Computed values

## GaZn3Ag4Ba2 (space group No. 115), neutral Ag monovacancy (V_Ag) (site 2 of 3), 30 atoms/cell
r2SCAN results
density of states within about 0.4 eV of the Fermi energy: 0.512 states/eV per atom

## YCu4Al2 (space group I4/mmm), Ni substituting for Cu, 1 in 16
r2SCAN results
density of states within about 0.4 eV of the Fermi energy: 0.372 states/eV per atom

## Rb2Sc2Bi2Se (space group I4/mmm), neutral Sc-on-Bi antisite, 35-atom cell
HISS results
remark: doubtful: the average over energy may be far from the value at the Fermi level itself, and can even change the other way
density of states within about 0.4 eV of the Fermi energy: 0.148 states/eV per atom

## AgAu4La2Ge3 (space group No. 115), neutral Ag-on-Au antisite (Ag_Au) (site 3 of 3), 30 atoms/cell
HSE06 results
density of states within about 0.4 eV of the Fermi energy: 0.345 states/eV per atom

## Mo3NbS4Se4 (space group No. 187), As at the Se position (As_Se) (next to 3 Nb), 1 of 16 replaced
BEEF-vdW results
density of states within about 0.4 eV of the Fermi energy: 0.260 states/eV per atom

## L12 Pd3V, Bi at the Pd position (Bi_Pd), 1 of 24 replaced
HSE06 results
density of states within about 0.4 eV of the Fermi energy: 0.236 states/eV per atom
spin polarization near EF: 28.51 %
M_tot per cell: 15.95 μ_B
maximum site-projected spin moment: 1.985 μ_B

## Sn3SbBi3 (space group P-1), Al substituting for Sn (site 2 of 3), 8.33% Al
SCAN results
density of states within about 0.4 eV of the Fermi energy: 0.507 states/eV per atom

## Ti2Pt9Pd (space group P4/mmm), Ag substituting for Pt (site 2 of 4), 1 in 18
PBEsol results
density of states within about 0.4 eV of the Fermi energy: 0.692 states/eV per atom

## ZrScN2 (space group No. 123), Sb at the Sc position (Sb_Sc), 1 of 8 replaced
rev-vdW-DF2 results
density of states within about 0.4 eV of the Fermi energy: 0.226 states/eV per atom

## Ga6Zn2Ba (space group No. 123), neutral Ga monovacancy (V_Ga) (10-fold site), 36 atoms/cell
HSE06 results
density of states within about 0.4 eV of the Fermi energy: 0.285 states/eV per atom

## Pt2Ta2HfS10 (space group No. 2), As at the S position (As_S) (next to 1 Hf and 2 Ta), 1 of 20 replaced
HSE06+D3(BJ) results
density of states within about 0.4 eV of the Fermi energy: 0.201 states/eV per atom

## Co8WTa3 (space group No. 156), Hf at the Ta position (Hf_Ta) (next to 12 Co, 1 Ta and 3 W), 1 of 9 replaced
r2SCAN results
density of states within about 0.4 eV of the Fermi energy: 1.363 states/eV per atom

## SnMo2WS8 (space group No. 156), neutral O interstitial (O_i), 36 atoms/cell
PBEsol results
density of states within about 0.4 eV of the Fermi energy: 0.121 states/eV per atom

## Cr3Nb2Si (space group No. 194)
mBEEF results
density of states within about 0.4 eV of the Fermi energy: 0.554 states/eV per atom

## Cr3Si (space group No. 223), Ge at the Cr position (Ge_Cr), 1 of 24 replaced
HSE06 results
density of states within about 0.4 eV of the Fermi energy: 0.472 states/eV per atom

## Zr3Ti3NbN7 (space group Cm), C substituting for N (site 1 of 7), 1 in 21
HISS results
density of states within about 0.4 eV of the Fermi energy: 0.302 states/eV per atom

## GaPt7Ca2Si3 (space group No. 119), Bi at the Si position (Bi_Si) (5-fold site), 1 of 6 replaced
HSE06 results
density of states within about 0.4 eV of the Fermi energy: 0.249 states/eV per atom

## AlNiCoTa (space group No. 216), Nb at the Ta position (Nb_Ta), 1 of 8 replaced
LDA results
density of states within about 0.4 eV of the Fermi energy: 0.892 states/eV per atom
M_tot per cell: 0.003 μ_B
maximum site-projected spin moment: 0.001 μ_B

## Mn4Cu3EuO12 (space group No. 204), Bi at the Mn position (Bi_Mn), 1 of 8 replaced
PBEsol results
remark: not the ground state
density of states within about 0.4 eV of the Fermi energy: 0.537 states/eV per atom
spin polarization near EF: 64.50 %
M_tot per cell: 28.11 μ_B
maximum site-projected spin moment: 6.268 μ_B

## RhMnSb (space group No. 216)
PBEsol results
density of states within about 0.4 eV of the Fermi energy: 0.607 states/eV per atom
spin polarization near EF: 20.61 %
maximum site-projected spin moment: 3.439 μ_B

## SnBe3Ru8Cr4 (space group No. 221)
PBEsol results
density of states within about 0.4 eV of the Fermi energy: 0.788 states/eV per atom
spin polarization near EF: 43.47 %
maximum site-projected spin moment: 1.031 μ_B
magnetocrystalline anisotropy energy (positive for an easy axis): 0.000 meV per atom
uniaxial magnetocrystalline anisotropy constant Ku (positive for easy axis): 0.000 MJ/m³
orbital magnetic moment μL of the most magnetic species: 0.005 μ_B

## Al5Fe (space group No. 11), neutral Al monovacancy (V_Al) (site 4 of 4), 36 atoms/cell
SG4 results
density of states within about 0.4 eV of the Fermi energy: 0.421 states/eV per atom

## Ni3RhSe8 (space group No. 164)
HSE06+D3(BJ) results
density of states within about 0.4 eV of the Fermi energy: 0.206 states/eV per atom

## Hf8C3N3S2 (space group No. 164), neutral C monovacancy (V_C) (site 1 of 2), 48 atoms/cell
PBEsol results
density of states within about 0.4 eV of the Fermi energy: 0.266 states/eV per atom